First-principles data

According to G0W0 with the Wannier-Mott model (from r2SCAN), trigonal InSiTe$_3$ (P$\bar{3}$1m) (remark: estimated for the indirect exciton, with the direct one at 1.31 eV, and with the binding by the Wannier-Mott model) has a computed G0W0+BSE optical gap of 1.04 eV. At the HSE06 level, Li2PtH6 (Fm-3m) shows a computed smallest direct band-gap energy E$_g$,dir of 5.63 eV. According to r²SCAN, BaPo (Fm-3m) has a relative energy of the sphalerite-type modification of 329 meV atom⁻¹. According to HSE06, tetragonal MgZnS$_2$ (P$\bar{4}$m2) has a computed bandgap energy of 3.76 eV. At the r²SCAN level, cubic CaTh$_3$N$_4$ (Pm$\bar{3}$m) shows a ΔE$_f$ of -1.67 eV atom⁻¹. At the diffusion Monte Carlo on cohesion (with LDA's fixed nodes) level, orthorhombic Na$_3$BeAlSi$_2$O$_8$ (P2$_1$2$_1$2) shows an E$_{coh}$ (DMC) of 5.68 eV atom⁻¹. At the HSE06 level, monoclinic Na$_2$MnTiS$_4$ (P2/m) shows a volume of 19.0 A^3/atom. According to r²SCAN, hexagonal Hf$_3$Cu$_4$Si$_2$ (P$\bar{6}$2m) has a volume of 14.9 A^3/atom. According to r²SCAN, orthorhombic TiO(SO$_4$) (Pnma) has a ρ$_{calc}$ of 2.77 g/cm^3, an E$_{compound}$ − E$_{competing}$ phases of 7 meV atom⁻¹ and a cohesive energy E$_c$ of 5.31 eV atom⁻¹. Measurements on TiO(SO4) (phase not stated) find a density of 2.96 g/cm³. At the r²SCAN level, tetragonal Th$_3$Si$_2$(1 1 0) (P4/mbm) shows a γ$_{surf}$ of 1.54 J m-2. At the r²SCAN level, orthorhombic Mg$_2$CdTeSe$_2$ (Cmc2$_1$) shows a ρ$_{calc}$ of 4.23 g/cm^3, an E$_{compound}$ − E$_{competing}$ phases of 46 meV atom⁻¹ and a cohesive energy E$_c$ of 3.10 eV atom⁻¹. At the HSE06 level, SbAsSe3 (Pnma) shows a computed bandgap energy of 0.92 eV. At the r²SCAN level, trigonal SrAlSiH (P3m1) shows a G of 44 GPa and a tensile modulus of 105 GPa. According to HSE06, orthorhombic Ca$_3$Ti$_2$O$_7$ (Cmc2$_1$) has a ΔE$_f$ of -3.23 eV atom⁻¹. Experimentally, it has a formation enthalpy of -3999.1 kJ/mol (298 K). At the r²SCAN level, the (102) surface of Ba3AlF9 (Pnma) shows a γ$_{surf}$ of 0.52 J m-2. At the r²SCAN level, orthorhombic Nd$_3$TcO$_7$ (Amm2) (remark: 4f levels left out) shows a computed smallest direct band-gap energy E$_g$,dir of 0.53 eV.